Simulation summary

alpha-Al2O3 (R-3c), Ge on Al's site next to interstitial H, charge -1, spin 1/2, about C3 symmetry, nucleus: Al with 6 O at 1.90 to 1.93 Å, 2.99 Å from the atom with the most spin
functional: DD-PBE0 on HSE06 geometries
remark: the isotropic part lacks core polarization
isotropic ²⁷Al hyperfine coupling a: -3.88 MHz
axial ²⁷Al hyperfine coupling b (A∥ = a + 2b): 0.74 MHz